Calculations on Fe6SiGe2 in P-62m with DFT (PBEsol) yield an atomic volume of 12 Å³/atom.